Computed values

At the mBEEF level, FeMnGe(010) surface [Pmmn] (9.4 Å thin film) shows an electronic DOS in a window of about ±0.2 eV centered on the Fermi energy of 0.704 states/eV per atom, a spin polarisation near the Fermi level of -46.30 % and a maximum spin magnetic moment on a single atom of 4.006 Bohr magnetons.

According to r2SCAN, the (001) surface of Mg2Pd4Sn3 [C2/m] (9.1 Å film) has an electronic DOS in a window of about ±0.2 eV centered on the Fermi energy of 0.640 states/eV per atom.

According to vdW-DF2, AlCu$_{3}$La$_{2}$(10$\bar{1}$0) surface [P6$_{3}$/mmc] (4.8 Å thin film) has an electronic DOS in a window of about ±0.2 eV centered on the Fermi energy of 1.156 states/eV per atom.

At the HSE06 level, Cu$_{3}$Ag$_{2}$(100) surface [P4/mmm] (9.7 Å thin film) shows an electronic DOS in a window of about ±0.2 eV centered on the Fermi energy of 0.236 states/eV per atom.